Calculated properties

otherwise H-terminated Si(001)-2×1, band of the bend of SiH bonded to Cl and two Si (the higher in wavenumber of 2 such; one mode per cell) at the reacting site before the step Cl* + H* → HCl(g) (with one atom from each of two neighbouring top atoms that aren't dimerised (SiH-Cl and GeH-H); each site atom also has an outer H), slab model with a cell area of 2.4 nm²; PBEsol; harmonic vibrational frequency: 714 1/cm
alpha-quartz SiO2 [P3221], B on Si's site next to a vacancy of O, charge 0, C1 symmetry, local vibrational mode: the 4th highest of 4, in a phonon gap; r2SCAN (remark: its lab check passed, but had no case like this; may lie within the host's longitudinal optical band); harmonic frequency: 897 1/cm; harmonic vibrational frequency with the defect's ¹¹B replaced by ¹⁰B: 904 1/cm
hydroxylated monoclinic HfO2(-111) with terminal and bridging OH densities of 2.3 and 2.3 nm⁻² respectively, band of the O-H stretch of OH bonded to two Hf (the higher in wavenumber of 2 such; one mode per cell) at the reacting site after the step O-HfCl3* + H2O → O-HfCl2(OH)* + HCl (earlier: HfCl4 binds at O-H and loses Cl as HCl), slab model with a cell area of 1.3 nm²; r²SCAN+rVV10 (remark: such values missed their lab check in r2SCAN+rVV10; the product may have lower forms); harmonic vibrational frequency: 3782 1/cm; anharmonic wavenumber estimated from a Morse potential: 3592 1/cm; harmonic band position after H → D exchange: 2752 1/cm
hydroxylated m-ZrO2(-111) with 4.5 bridging OH/nm², band of the O-H stretch of OH bonded to two Zr (the lower in wavenumber of 2 such; one mode per cell) at the reacting site after the step O-H* + MoO2Cl2 → O-MoO2Cl* + HCl, slab model with a cell area of 1.3 nm²; r²SCAN+rVV10 (remark: such values missed their lab check in r2SCAN+rVV10; the product may have lower forms); harmonic vibrational frequency: 3780 1/cm; anharmonic wavenumber estimated from a Morse potential: 3595 1/cm; harmonic band position after H → D exchange: 2751 1/cm